DFT results

- orthorhombic Cs4Mg3Br2Cl8 [Cmce, no. 64], temperature: 300: Boltzmann equation in r2SCAN r2SCAN BTE mode-averaged phonon linewidth normalized by frequency at 300 K 8.34 %
- HgTe [F-43m], temperature: 300: Boltzmann equation in r2SCAN+rVV10 r2SCAN BTE mode-averaged phonon linewidth normalized by frequency at 300 K 10.62 %